Simulation summary

Crystal; System; Functional; Remark; Unrelaxed removal energy of neutral F (all atoms fixed) [eV]
initially bare amorphous HfO2, then modified (added HF: 0.8 per nm²); recoil ejection of F from the surface, kick along the outward normal to the F atom, which has 1 F-Hf bond to the surface and lies 0.21 Å below the highest atom, 1.19 nm² cell at 0 K; HSE06 on r2SCAN geometries; "not checked against measurements; a learned potential made the glass"; 7.04